Simulation summary

Task: estimate the DFT (r2SCAN) result for Hf2ZrNbO8 in C222.
Answer: density 6.708 g/cm³, mean distance to the nearest neighbour 2.043 Å, lattice constant a 5.652 Å, lattice constant b 10.39 Å, lattice constant c 5.642 Å and mean distance from the Nb site to its 6 nearest neighbours 2.043 Å

Task: estimate the DFT (PBEsol) result for CoRh3 in Cmmm.
Answer: density 11.55 g/cm³, mean distance to the nearest neighbour 2.532 Å, lattice constant a 2.651 Å, lattice constant b 4.512 Å, lattice constant c 8.836 Å and mean distance from the Rh site to its 14 nearest neighbours 2.777 Å

Q: What does rev-vdW-DF2 give for Pb2Si4C3Ge3 in P3m1, No. 156?
A: The density is 6.029 g/cm³, the mean distance to the nearest neighbour is 2.155 Å, the lattice constant a is 3.419 Å, the lattice constant c is 21.23 Å and the mean distance from the Pb site to its first shell of neighbours is 2.405 Å.

Q: What does DFT (PBE) give for AgPb3 in Pm-3m?
A: The density is 10.67 g/cm³, the mean distance to the nearest neighbour is 3.424 Å, the lattice constant a is 4.842 Å and the mean distance from the Pb site to its 12 nearest neighbours is 3.424 Å.

Q: What does DFT (PBE) give for Mn2CrCo in Pmm2, No. 25?
A: The density is 8.512 g/cm³, the mean distance to the nearest neighbour is 2.462 Å, the lattice constant a is 2.475 Å, the lattice constant b is 4.015 Å, the lattice constant c is 4.335 Å and the mean distance from the Cr site to its 12 nearest neighbours is 2.479 Å.

Q: What does DFT (PBE) give for Ag2Au2TeSe in Amm2?
A: The density is 8.606 g/cm³, the mean distance to the nearest neighbour is 2.600 Å, the lattice constant a is 8.073 Å, the lattice constant b is 4.614 Å, the lattice constant c is 8.456 Å and the mean distance from the Te site to its 4 nearest neighbours is 2.722 Å.

Task: estimate the DFT (r2SCAN) result for Zr3GeO8 in Amm2.
Answer: density 5.924 g/cm³, mean distance to the nearest neighbour 1.963 Å, lattice constant a 3.613 Å, lattice constant b 6.873 Å, lattice constant c 10.71 Å and mean distance from the Ge site to its 4 nearest neighbours 1.897 Å

Task: estimate the DFT (PBE) result for Cd2HgS3 in P3m1, No. 156.
Answer: density 5.495 g/cm³, mean distance to the nearest neighbour 2.569 Å, lattice constant a 4.206 Å, lattice constant c 10.29 Å and mean distance from the S site to its 4 nearest neighbours 2.575 Å